Simulation summary

Calculations on PtAg$_3$Cu$_4$ in Cm with DFT-PBEsol yield a unit cell dimension a of 4.729 Å, a b-axis lattice constant of 2.719 Å, a cell parameter along the c axis of 17.42 Å, a crystal density of 11.51 g/cm3, an average nearest-neighbor distance ⟨d$_{NN}$⟩ of 2.588 Å and an average nearest-neighbor distance around Pt (CN = 12) of 2.735 Å.
With rev-vdW-DF2, we obtain for TiMoS$_2$Te$_2$ in P3m1 a unit cell dimension a of 3.430 Å and a cell parameter along the c axis of 13.06 Å.